Simulation summary

With DFT-r2SCAN, we obtain for CaLaO6TaZn [Cm, #8] a static dielectric constant ε_0 of 46.5. With DFT-PBEsol, we obtain for C2CdGeTi4 [P-6m2, #187] a computed band-gap energy of 0.00 eV.